DFT results

Within SevenNet-0 (machine-learned potential), Zr₆CSb (space group R-3) is found to have a G_Hill of 9.91 GPa, a Hill Young's modulus E_H of 28.50 GPa, an elastic stiffness c11 of 99.15 GPa, an elastic stiffness c12 of 70.36 GPa, an elastic stiffness c13 of 60.81 GPa and an elastic stiffness c33 of 103.3 GPa.
SrMnAs (space group P4/nmm) (4.5 GPa) was studied in PBEsol+SOC, where its density of states within about 0.2 eV of the Fermi energy equals 0.459 states/eV per atom, its max. atomic spin moment m_s equals 1.893 Bohr magnetons and its magnitude of the largest atomic orbital magnetic moment equals 0.024 Bohr magnetons.
Within TASK, Sr₂LuSbO₆ (space group C2/m) (remark: doubtful) is found to have a hole effective mass m_h* harmonically averaged over directions of 1.421 m_e.
V2Ru4ZnSi (space group P4/nmm) (+4.5% biaxial strain in the (100) plane) was studied in GGA-PBEsol, where its volume per atom equals 13.5 Å^3/atom.
RbAsS₃ (space group Immm) (at the lattice parameters of CsAsS₃) was studied in mBJ, where its average electron effective mass equals 2.22 m_e.
Within vdW-DF, B₅PBi₂Sb₂ (space group I-4m2) is found to have a ΔH_f of 0.49 eV atom⁻¹.
Within r²SCAN, K2CuAgHf2Te6 (space group Amm2) is found to have a photon energy at which the absorption coefficient reaches 10 μm⁻¹ of 1.583 eV, a spectral reflectance at 589 nm of 39.28 %, an index of refraction at 589 nm of 3.755, an extinction coefficient κ (λ = 589 nm) of 1.459 and an extinction coefficient κ (λ = 193 nm) of 1.866.
BaLaFeHfO₆ (space group I-4) was studied in HSE06+BSE (remark: not the ground state; doubtful), where its ground-state direct-exciton binding energy equals 0.659 eV, its lowest bright exciton energy equals 3.565 eV, its photon energy at which the absorption coefficient reaches 10 μm⁻¹ equals 3.650 eV, its spectral reflectance at 589 nm equals 13.63 % and its index of refraction at 589 nm equals 2.171.
Within GGA-PBEsol, CsGaCl₃ (space group Fm-3m) is found to have a ΔH_f of -1.50 eV atom⁻¹.
Ru2RhCo4Ni (space group P4/mmm) was studied in GGA-PBEsol, where its ΔH_f equals 0.13 eV atom⁻¹.
Within HSE, Ba₂UMnO₆ (space group Fm-3m) is found to have a magnetic moment of 0.50 μ_B/atom.
Within GGA-PBEsol, MnPt₃Ni₁₂ (space group P4/mmm) (at the lattice parameters of MnCo₃Ni₁₂) is found to have an avg. NN distance r_NN of 2.433 Å and a mean Pt-site bond distance (CN = 12) of 2.475 Å.
Rb₂KIn₃Sb₂ (space group R-3m) was studied in HSE, where its density of states within about 0.2 eV of the Fermi energy equals 0.644 states/eV per atom.
Ba₃MnSb₂O₆ (space group P-3m1) (3 GPa) was studied in HLE17, where its density of states within about 0.4 eV of the Fermi energy equals 0.213 states/eV per atom, its spin polarisation of the electronic states near the Fermi level equals 15.35 % and its max. atomic spin moment m_s equals 4.530 Bohr magnetons.
Within r²SCAN, V₅W₂ (space group R-3m) is found to have a compression modulus of 225 GPa.
CaAl₂Te₄ (space group I422) was studied in HSE, where its elastic stiffness c33 equals 81.88 GPa, its elastic stiffness c44 equals 19.08 GPa and its Poisson's ratio (Voigt–Reuss–Hill average) equals 0.288.